First-principles data

Compound & Space group & Case & Theory & Remark & Surface energy per unit area [J m⁻²] \\
\hline
(110)-oriented CaY2Ru surface & P4/mmm, tetragonal & film thickness 4.8 Å & r²SCAN & - & 0.92 \\
(001)-oriented Rb2TcBr2I4 surface & C2/m, monoclinic & film thickness 6.3 Å & HSE06 & doubtful: it includes the strain energy of another functional's geometry & 0.05 \\
(010)-oriented AgZnGaTe3 surface & Cm, monoclinic & film thickness 6.5 Å & r²SCAN & - & 0.29 \\
(10-10)-oriented Sc3IrGa2Al3 surface & P-62m, hexagonal & film thickness 11.5 Å & PET-OMat-S (machine-learned potential) & - & 1.45 \\
(0001)-oriented Mo2Cr surface & P-3m1, trigonal & film thickness 5.3 Å & r²SCAN & - & 3.03 \\
(010)-oriented Zr5CN4 surface & Immm, orthorhombic & film thickness 4.6 Å & r²SCAN & - & 1.67 \\
(001)-oriented LaZnAl surface & C2/m, monoclinic & film thickness 10.9 Å & PBEsol & - & 0.88 \\
CaNbRh2 & P4/mmm & (110) surface, 11.1 Å film & SCAN+rVV10 & doubtful: it includes the strain energy of another functional's geometry & 1.60 \\
Mo3MnAl2C2 & P3m1 & (11-20) surface, 4.4 Å film & r²SCAN & doubtful & 2.42 \\
(110)-oriented USb surface & Pm-3m, cubic & film thickness 7.8 Å & PBEsol+SOC & - & 0.98 \\
(11-20)-oriented CoPdCuSn surface & P3m1, trigonal & film thickness 3.9 Å & HSE06 & doubtful: it includes the strain energy of another functional's geometry & 0.25 \\
(100)-oriented D022 VPd3 surface & I4/mmm, tetragonal & film thickness 7.6 Å & r²SCAN & not the ground state; doubtful: it includes the strain energy of another functional's geometry & 1.89 \\
Hf2ZrC2N & P-3m1 & (11-20) surface, 6.5 Å film & HSE06 & doubtful: it includes the strain energy of another functional's geometry & 3.47 \\
(100)-oriented Pt7Ni4 surface & P-1, triclinic & film thickness 13.6 Å & SevenNet-0 (machine-learned potential) & - & 1.81 \\
(100)-oriented Ba4PBiO surface & I4mm, tetragonal & film thickness 10.2 Å & LDA & doubtful: it includes the strain energy of another functional's geometry & 0.63 \\
ScZnIn & P-62m & (10-10) surface, 13.1 Å film & HSE06 & doubtful: it includes the strain energy of another functional's geometry & 1.13 \\
(110)-oriented FePd2Cu surface & P4/mmm, tetragonal & film thickness 7.7 Å & optPBE-vdW & doubtful: it includes the strain energy of another functional's geometry & 1.67 \\
(110)-oriented Y2CuGa surface & P4/mmm, tetragonal & film thickness 9.7 Å & HSE06 & doubtful: it includes the strain energy of another functional's geometry & 1.11 \\
(110)-oriented Fr2Pd3Te4 surface & Fmmm, orthorhombic & film thickness 6.0 Å & PBEsol & - & 0.51 \\
(10-10)-oriented hexagonal Ti3Sn surface & - & film thickness 10.1 Å & r²SCAN & - & 1.66 \\
FePd3Cu & Cmcm & (001) surface, 5.8 Å film & PBEsol & - & 2.01 \\
BaAl2Te4 & P4/nbm & (100) surface, 8.4 Å film & BLYP+D3 & doubtful: it includes the strain energy of another functional's geometry & 0.36 \\
(11-20)-oriented SrAu2AgZn2 surface & P-3m1, trigonal & film thickness 8.9 Å & HSE06 & doubtful: it includes the strain energy of another functional's geometry & 0.81 \\
(101)-oriented Ti2V2Ir surface & I4/mmm, tetragonal & film thickness 11.9 Å & BLYP & doubtful: it includes the strain energy of another functional's geometry & 2.10 \\